First-principles data

r2SCAN+rVV10 predicts that an atomically thin sheet of neptunyl difluoride (NpO₂F₂) has a magnetic moment per atom of 0.20 Bohr magnetons per atom.
SCAN gives full-Heusler FeCo₂Ga a magnetic moment per atom of 1.27 Bohr magnetons per atom. In experiments on it, the saturation moment per atom is 1.29 μB (at 4.2 or 5 K).
DFT-HSE06 gives Sc₄Mn₄Si₃Ge (Pm, #6) a magnetic moment per atom of 1.25 Bohr magnetons per atom.
DFT-r2SCAN predicts that Fe2CoNi2Ir7 (Cmm2) (2 + 2 superlattice) has a magnetic moment per atom of 0.80 Bohr magnetons per atom.
DFT-r2SCAN predicts that Hf2Zr2MnFe3 (P4mm) (2 + 2 superlattice) has a magnetic moment per atom of 0.58 Bohr magnetons per atom.
DFT (LDA) predicts that Fe₂PtNi₃ (P4/mmm, #123) has a magnetic moment per atom of 1.19 Bohr magnetons per atom.
DFT-HSE06 predicts that Mn2VSi (F-43m) (remark: doubtful) has a magnetic moment per atom of 0.25 Bohr magnetons per atom.
DFT-r2SCAN gives RbGdSeS (P2/m, #10) a magnetic moment per atom of 1.75 Bohr magnetons per atom.
DFT-PBEsol gives FeCoPt₆ (Fm-3m, #225) (superlattice with 1/1 periodicity) a magnetic moment per atom of 0.86 Bohr magnetons per atom.
r2SCAN+rVV10+SOC predicts that an atomically thin sheet of MnSeTe (2L, parallel orientation, Se eclipsing Se) has a magnetic moment per atom of 1.04 Bohr magnetons per atom.
DFT-PBEsol gives Mo₃MnInSnC₂ (P3m1, #156) (superlattice with 1/1 periodicity) a magnetic moment per atom of 0.14 Bohr magnetons per atom.
DFT (LDA) gives FePdNi₄ (P-3m1, #164) (superlattice with 1/1 periodicity) a magnetic moment per atom of 0.88 Bohr magnetons per atom.